DFT results

Within r²SCAN, Nb3 Ru1 Ti2 in #194 is found to have a n(Ti 3d) per atom summed over filled states of 2.7, a Ti 3d-band center vs. E$_F$ (occupied states) of -1.08 eV, a n(Nb 4d) per atom summed over filled states of 4.3, a Nb 4d-band center vs. E$_F$ (occupied states) of -2.00 eV, a n(Ru 4d) per atom summed over filled states of 7.3 and a Ru 4d-band center vs. E$_F$ (occupied states) of -2.95 eV.
Within r2SCAN+rVV10, AlGeTe3 in P-31m is found to have an in-plane (ab) electron effective mass of 0.33 m₀ and an electron effective mass along the c axis of 0.57 m₀.
Within r²SCAN, Mn1 Si1 Zr1 in #62 is found to have a V/N of 16 A^3/atom.
Within r²SCAN, Ce3AuS6 in Cmc21 is found to have an electron DOS mass m$_{de}$ of 20 m₀, an effective DOS N$_c$ (T = 300 K) of 2.3e+21 cm⁻³, an energy difference from the first conduction band to the next with the same spin of 0.11 eV, an effective hole mass for density of states calculations of 18 m₀, a N$_V$ (300 K) of 2e+21 cm⁻³ and an energy separation to the next valence band of the same spin of 0.36 eV.
Within r²SCAN, CuZnAuO4 in Imma is found to have a hole eff. mass (b direction) of 1.2 m₀ and a hole mass along the a-axis of 12 m₀.
As3 Ca2 In1 Rh4 in #115 was studied in r²SCAN, where its V/N equals 18 A^3/atom.
Fr2 Se3 in #36 was studied in r2SCAN+rVV10 shifted to the HSE06 gap, where its computed absorption onset relative to the band gap equals 0.14 eV, its E$_{onset}$ (direct absorption, α = 10/μm) equals 2.62 eV, its direct contribution to the absorption coefficient at 589 nm equals 5.3 per μm and its photovoltaic efficiency limit of a 0.5 μm film from direct optical transitions equals 24.6 %.
Al2 Cu4 Hf1 Sr1 in #187 was studied in r²SCAN, where its average Bader volume per Sr atom equals 20.2 Å3, its average Bader volume per Hf atom equals 14.2 Å3, its average Bader volume per Cu atom equals 20.7 Å3 and its average Bader volume per Al atom equals 12.2 Å3.
O8 Pa1 U2 in #51 was studied in HSE06, where its computed band gap equals 2.6 eV.
Within r²SCAN, Ni6 P1 Si2 in #189 is found to have a hyperbolic spectral bandwidth Δ(ħω) of 0.00 eV and a mean imaginary dielectric constant ε₂ due to interband transitions at wavelengths of 800 to 2500 nm of 23.
Within r²SCAN, Cl18 K2 Nb6 Sr1 in #148 is found to have a formation energy per atom of -1.8 eV per atom.
Pd1 Ru2 Sc3 in #123 was studied in r²SCAN (remark: metallic, and in good metals electrons carry most of the heat), where its electronic thermal conductivity from the Wiedemann–Franz law at room temperature equals 97 W/m·K, its bulk-to-shear modulus ratio equals 2.33, its P-wave velocity V$_P$ equals 5.49 km s⁻¹, its sound velocity v$_T$ (shear mode) equals 2.87 km s⁻¹, its average acoustic velocity equals 3.21 km s⁻¹, its Debye temperature θ$_D$ equals 373 K and its lower limit of lattice thermal conductivity equals 0.95 W/m·K.